Compound  Space group  Case  Functional  Remark  Result
ScAsO3  R3m  -  mTASK  -  computed band gap 5.99 eV
Na2CdGeS4  I-42m  -  HSE06  -  volume 25.2 Å³/atom
BaCaTaNbO6  F-43m  +1% uniaxial strain along [001]  HISS+SOC  -  density of states within about 0.2 eV of the Fermi level 0.229 states/eV per atom; energy relative to the unstrained cell 1.175 meV/atom; uniaxial stress, positive in tension 2.956 GPa
FeAg9Zn2  No. 123  -  r2SCAN  doubtful: it includes the strain energy of another functional's geometry  formation energy 0.12 eV/atom